Ca5Sn2Sb (I4/mcm), neutral O interstitial, 32-atom cell
functional: r2SCAN meta-GGA
largest displacement magnitude among host-lattice atoms: 0.286 angstrom